DFT results

collision-limit rate theory on PW6B95-D3(BJ)//ωB97X-D3(BJ) gives the gas-phase reaction of Pt(CH3)2(CO) with SiH2Cl2 giving the oxidative-addition product PtH(SiHCl2)(CH3)2(CO) (remark: the same calculation in ωB97M-V missed its lab check on rates; no saddle was found, and the real rate may be far lower; may be far slower at low pressure; the bond is only partly broken in the product) an upper bound on log10 k_HPL at 100 °C (k in cm³/molecule/s) of -9.6, an upper bound on log10 k_HPL at 200 °C (k in cm³/molecule/s) of -9.5, an upper bound on log10 k_HPL at 300 °C (k in cm³/molecule/s) of -9.5 and an upper bound on log10 k_HPL at 400 °C (k in cm³/molecule/s) of -9.6.